First-principles data

Q: What does PBEsol give for Au₆Mg in P4/mmm, #123?
A: The DOS near EF (about ±0.4 eV) is 0.279 states/eV per atom.